## SrSc2Sb (Cmcm, #63)
r²SCAN+rVV10 results
remark: the magnetic order is undecided
largest atomic moment: 0.35 μB
magnetisation: 0.08 T
size of the spin polarisation at Fermi level: 3 %
lead of parallel spins over the best other order: 0.0 meV per magnetic atom

## Er4Pt3 (R-3m), (10-11) surface
r²SCAN results
work function: 3.14 eV

## 4H-SiC, doped with 10^20.5 cm⁻³ Al and 10^19 cm⁻³ N, grown at 2200 °C with anion share 0.7
VASP (PBEsol with hybrid band edges) results
log10 of the holes per cm³: 17.83
supersaturation: 0.140 eV

## AcS (P63/mmc, #194)
r²SCAN+rVV10 results
volume: 28.8 Å³ per atom